Computed values

With HSE06, we obtain for AuCu3-type Ga3Sc (relaxed using the r2SCAN functional) a mean Fermi velocity of 10.4 ×10⁵ m/s.